| formula | space group | system | theory | remark | result |
|---|---|---|---|---|---|
| α-quartz SiO2 | P3221 | interstitial Au, charge 0, spin 1/2, about C1 symmetry, nucleus: Si with 4 O at 1.62 to 1.71 Å and 1 Au at 2.42 Å, 2.42 Å from the atom with the most spin | PBEsol on HSE06 geometries | this charge is never the stable one | site spin magnetisation (Voronoi-cell integration) 0.071 electrons |
| diamond cubic Si | - | Al–Cr defect pair (Al(Si)–Cr(i)), charge +1, spin 2, about Cs symmetry, nucleus: Si with 4 Si at 2.33 to 2.42 Å and 1 Cr at 2.53 Å, 2.53 Å from the atom with the most spin, mean of 2 alike | r²SCAN on HSE06 geometries | - | site spin magnetisation (Voronoi-cell integration) 0.066 electrons |
| α-Al2O3 | - | Cu at the Al position (CuAl), charge -1, spin 1/2, about C1 symmetry, nucleus: Cu with 6 O at 1.92 to 2.16 Å, part of the defect and with the most spin | PBEsol on HSE06 geometries | - | site spin magnetisation (Voronoi-cell integration) 0.634 electrons |
| zinc-blende GaP | - | P self-interstitial (P(i)), charge 0, spin 1/2, about Cs symmetry, nucleus: Ga with 4 P at 2.33 to 2.41 Å, 2.78 Å from the atom with the most spin, mean of 2 alike | DD-PBE0 on HSE06 geometries | - | site spin magnetisation (Voronoi-cell integration) 0.018 electrons |
| alpha-quartz GeO2 | P3121, no. 152 | interstitial H atom (H(i)), charge 0, spin 1/2, about C1 symmetry, nucleus: Ge with 3 O at 1.78 to 1.82 Å, with the most spin | r²SCAN on HSE06 geometries | this charge is never the stable one | site spin magnetisation (Voronoi-cell integration) 0.443 electrons |
| 4H-SiC | - | interstitial Co atom (Co(i)), 4H polytype, charge 0, spin 1/2, about Cs symmetry, nucleus: Si with 4 C at 1.81 to 1.89 Å, 3.79 Å from the atom with the most spin | DD-PBE0 on HSE06 geometries | this charge is never the stable one | site spin magnetisation (Voronoi-cell integration) 0.007 electrons |
| β-Si3N4 | - | interstitial C atom (C(i)), charge +3, spin 1/2, about Cs symmetry, nucleus: Si with 4 N at 1.72 to 1.75 Å, 4.32 Å from the atom with the most spin | PBEsol on HSE06 geometries | - | site spin magnetisation (Voronoi-cell integration) 0.007 electrons |
| bixbyite In2O3 | Ia-3, no. 206 | Si–O defect pair (Si(In)–O(i)), charge +2, spin 1/2, on the In site with 6 O at a mean 2.19 Å, about C1 symmetry, nucleus: Si with 6 O at 1.73 to 1.92 Å, part of the defect, 1.87 Å from the atom with the most spin | PBEsol on HSE06 geometries | - | site spin magnetisation (Voronoi-cell integration) -0.006 electrons |
| monoclinic HfO2 | - | Al–F defect pair (Al(Hf)–F(i)), charge -1, spin 1/2, about C1 symmetry, nucleus: F with 3 Hf at 2.12 to 2.66 Å and 3 O at 2.36 to 2.42 Å, part of the defect, 2.36 Å from the atom with the most spin | HSE06 | this charge is never the stable one | site spin magnetisation (Voronoi-cell integration) 0.000 electrons; N_p↑ − N_p↓ in the atom's PAW sphere 0.001 electrons |
| wurtzite GaN | P63mc, no. 186 | N-on-Ga antisite defect (NGa), charge +3, spin 1/2, about Cs symmetry, nucleus: Ga with 4 N at 1.94 to 1.96 Å, 4.73 Å from the atom with the most spin, mean of 2 alike | PBEsol on HSE06 geometries | - | site spin magnetisation (Voronoi-cell integration) 0.004 electrons |
| InGaZnO4 | P2/m, no. 10 | Hf–vacancy defect pair (HfIn–VGa), Ga and Zn ordered in rows, charge -1, spin 1/2, on the In site with 6 O at a mean 2.19 Å, about C1 symmetry, nucleus: Hf with 7 O at 1.97 to 2.41 Å, part of the defect, 4.5 Å from the atom with the most spin | HSE06 | - | site spin magnetisation (Voronoi-cell integration) 0.000 electrons |
| baddeleyite (ZrO2) | - | H–H defect pair (H(i)–H(i)), charge +1, spin 1/2, about C1 symmetry, nucleus: Zr with 7 O at 2.05 to 2.29 Å, 3.32 Å from the atom with the most spin | HSE06 | this charge is never the stable one | site spin magnetisation (Voronoi-cell integration) 0.046 electrons; s-orbital spin population in the atom's PAW sphere 0.003 electrons; atomic d spin population ρ_d (PAW sphere) 0.031 electrons |